Computed values

Q: What does DFT (PBE) give for Al substituting for Zn (site 4 of 4) in HgZn4Te5 (R3m) (25% Al)?
A: The a-axis lattice constant is 4.542 Å, the cell parameter along the c axis is 53.65 Å, the ⟨dNN⟩ (dopant site, 4-fold coordination) is 2.723 Å and the per-atom volume change ΔV/V0 is 3.359 %.

Task: estimate the DFT (PBE) result for a Ta-for-Ti substitution in cubic strontium titanium oxide (Pm-3m) (1/8 substitution).
Answer: a-axis lattice constant 3.959 Å, ⟨dNN⟩ (dopant site, 6-fold coordination) 1.983 Å and per-atom volume change ΔV/V0 1.373 %

Q: What does DFT (PBEsol) give for a (001) slab of AuNiSn (with a thickness of about 12 Å)?
A: The a-axis lattice constant is 4.032 Å, the average distance from each atom to its closest neighbor is 2.651 Å and the geometric thickness (center to center of the outermost atoms) is 9.908 Å.

Task: estimate the DFT (PBEsol) result for an Au-for-Pb substitution (site 1 of 2) in Pb4SnSe5 (C2/m) (1/12 substitution).
Answer: a-axis lattice constant 7.414 Å, unit-cell parameter b 4.275 Å, cell parameter along the c axis 17.50 Å, ⟨dNN⟩ (dopant site, 6-fold coordination) 2.909 Å and per-atom volume change ΔV/V0 -1.461 %

Q: What does DFT (PBEsol) give for WGeSi (Cm)?
A: The a-axis lattice constant is 12.21 Å, the unit-cell parameter b is 4.609 Å, the cell parameter along the c axis is 4.617 Å, the ρ is 11.12 g/cc, the average distance from each atom to its closest neighbor is 2.617 Å and the conventional unit cell angle β is 101.0 °.

Task: estimate the DFT-LDA result for GeSi2 (P3m1).
Answer: a-axis lattice constant 3.871 Å and cell parameter along the c axis 18.94 Å

Q: What does DFT (PBEsol) give for LiSr3SbO6 (R-3c)?
A: The a-axis lattice constant is 9.750 Å, the cell parameter along the c axis is 11.20 Å, the ρ is 5.271 g/cc, the average distance from each atom to its closest neighbor is 2.153 Å and the mean interatomic distance between antimony and its 6 nearest neighbouring atoms is 2.006 Å.

Task: estimate the DFT (PBE) result for CdGa2 (P-3m1).
Answer: a-axis lattice constant 3.177 Å and cell parameter along the c axis 6.978 Å